monoclinic HfO2, Ba substitutional on Hf neighboring a Cu interstitial, charge 0, spin 1/2, about C1 symmetry, nucleus: Cu with 4 O at 1.90 to 1.93 Å and 2 Hf at 2.55 to 2.56 Å, part of the defect and with the most spin by DD-PBE0 on HSE06 geometries (remark: not checked against measurements) -> ⁶³Cu quadrupole coupling constant C_Q 14.5 MHz
α-Al2O3 in R-3c, Mg substitutional on Al neighboring a Cu interstitial, charge -1, spin 1/2, about C3 symmetry, nucleus: Cu with 2 Al at 2.12 to 2.35 Å and 6 O at 2.14 to 2.18 Å, part of the defect, 2.12 Å from the atom with the most spin by hybrid DFT (HSE06) (remark: not checked against measurements; this charge is never the stable one) -> ⁶³Cu quadrupole coupling constant C_Q -6.93 MHz, quadrupolar asymmetry parameter η_Q 0.00